Sc<sub>3</sub>Cu<sub>8</sub>Ga (R3m) by r2SCAN (remark: metallic, and in good metals electrons carry most of the heat) -> Pugh's ratio B/G 2.61, longitudinal sound velocity 5.14 km/s, transverse speed of sound 2.59 km/s, mean sound velocity v<sub>m</sub> 2.91 km/s, T<sub>D</sub> 357 K, κ<sub>min</sub> 0.98 W/mK
CaNiCuSi (R3m) by r2SCAN -> width of the hyperbolic region 0.51 eV, mean ε2 over 800–2500 nm (interband only, no Drude term) 19